* non-crystalline SiO2–Al2O3 (79.5 mol% SiO2, 20.5 mol% Al2O3): r2SCAN with HSE06's shift (remark: a learned potential made the glass) computed Tauc band gap 6.35 eV, real part of the refractive index at 633 nm 1.500